compound; case; functional; remark; result
As replacing Si at the (103)[010] STGB in C11b MoSi2; 0.99 nm² per solute atom; GGA-PBEsol; not checked against measurements; energy of the solute at its most stable segregation site minus that on a substitutional site in bulk MoSi2 -0.04 eV
rhombohedral antimony tritelluride; Re atom occupying a Sb lattice site (ReSb), growth conditions chosen to minimise the dopant's formation energy, chemical potentials of -0.07 eV (Re) and 0 eV (Sb) referenced to the elements; r2SCAN+rVV10 with HSE06 band edges; "an unsure finite-size correction; the defect may not keep this charge in a larger cell; not checked against measurements"; "ΔE_f(q = +3) with the Fermi energy at the VBM 1.97 eV; ΔE_f(q = -2) with the Fermi energy at the VBM 2.70 eV"